RbTlVI6 [P312] | r2SCAN+U+rVV10 | absolute value of the spin moment μS at the V site (SOC included): 2.57 μ_B
TlBe2PuF8 [R-3] | DFT-r2SCAN | absolute value of the spin moment μS at the Pu site (SOC included): 4.29 μ_B | total spin mag. moment incl. SO coupling: 4.88 μB per formula unit
monoclinic CuHg2Pt2O6 [C2/m] | DFT-r2SCAN | absolute value of the spin moment μS at the Cu site (SOC included): 0.92 μ_B | absolute value of the spin moment μS at the O site (SOC included): 0.15 μ_B
cubic HfMn4Al [F-43m] | DFT-r2SCAN | absolute value of the spin moment μS at the Mn site (SOC included): 2.66 μ_B